Task: estimate the r2SCAN meta-GGA result for monoclinic LaAsO (P2<sub>1</sub>/m, no. 11).
Answer: Re ε<sub>r</sub> at 633 nm wavelength 5.4 and optical dielectric constant (imaginary part, 633 nm) 1.3

Task: estimate the r2SCAN meta-GGA result for tetragonal Ti<sub>2</sub>Ir<sub>3</sub>In (P4/mmm, no. 123).
Answer: Re ε<sub>r</sub> at 633 nm wavelength 11 and optical dielectric constant (imaginary part, 633 nm) 23